DFT results

When intermetallic Sr2Ag5Zn5 (space group Pmmm, orthorhombic) is calculated with r²SCAN, the width of hyperbolic range is 0.00 eV and the mean interband ε2 from 800 to 2500 nm is 30.
We ran r²SCAN on yttrium magnesium rhodium silicide (Y2MgRh5Si2) (space group P4/mbm, tetragonal) and found that its width of hyperbolic range is 0.00 eV and its mean interband ε2 from 800 to 2500 nm is 36.
We ran r²SCAN on Y6CuSe3S2 (space group C2/m, monoclinic) and found that its width of hyperbolic range is 0.00 eV and its mean interband ε2 from 800 to 2500 nm is 27.
We ran r²SCAN on intermetallic Y2Ni2Ag (space group Cmmm, orthorhombic) and found that its width of hyperbolic range is 0.00 eV and its mean interband ε2 from 800 to 2500 nm is 32.
When intermetallic ScAg3Al2 (space group P6_3/mmc, hexagonal) is calculated with r²SCAN, the width of hyperbolic range is 0.00 eV and the mean interband ε2 from 800 to 2500 nm is 47.
When intermetallic BaAu5 (space group P6/mmm, hexagonal) is calculated with r²SCAN, the width of hyperbolic range is 0.00 eV and the mean interband ε2 from 800 to 2500 nm is 21.
We ran r2SCAN+rVV10 on yttrium telluride (YTe2) (space group Immm, orthorhombic) and found that its width of hyperbolic range is 1.70 eV and its mean interband ε2 from 800 to 2500 nm is 7.3.
We ran r²SCAN on intermetallic CaAg4In6 (space group I-42m, tetragonal) and found that its width of hyperbolic range is 0.00 eV and its mean interband ε2 from 800 to 2500 nm is 54.
When intermetallic Ba2LaAu (space group P4mm, tetragonal) is calculated with r²SCAN, the width of hyperbolic range is 0.00 eV and the mean interband ε2 from 800 to 2500 nm is 30.
When intermetallic LaAg3Al2 (space group Cmcm, orthorhombic) is calculated with r²SCAN, the width of hyperbolic range is 0.00 eV and the mean interband ε2 from 800 to 2500 nm is 36.
We ran r²SCAN on Zr8Ge2C3N3 (space group P-3m1, trigonal) and found that its width of hyperbolic range is 0.00 eV and its mean interband ε2 from 800 to 2500 nm is 39.
We ran r²SCAN on intermetallic Ca2MgAu3Zn4 (space group P-4m2, tetragonal) and found that its width of hyperbolic range is 0.00 eV and its mean interband ε2 from 800 to 2500 nm is 38.